{"formula": "Y12Co35PtB24", "sg": "Cmmm, No. 65", "xc": "r²SCAN", "remark": "the magnetic order is undecided", "largest site-resolved magnetic moment [Bohr magnetons]": 0.74, "spontaneous magnetization [T]": 0.02, "magnitude of the spin polarization at the Fermi level [%]": 1}